Calculated properties

Pb2TmSbO6 [C2/c] / r2SCAN, harmonic / antimony mean force constant ⟨F⟩ calculated with r2SCAN 548 N/m